PBEsol gives a neutral Zn vacancy (VZn) (5-fold site) in Sc$_3$Zn$_9$Al$_2$ in C2/m, #12 (28-site supercell) a DOS within ~0.4 eV of E$_F$ of 0.527 states/eV per atom.